1. ordered Hf1.5Zr2.5CN3 (Pm): r²SCAN volume 12 Å³ per atom
2. 1T-palladium ditelluride(10-10) surface, 14.2-Å-thick slab: GGA-PBE average distance from each atom to its closest neighbor 2.680 Å, height difference between the highest and lowest nuclei in the film 12.89 Å, minimum atomic pair distance r_min 2.671 Å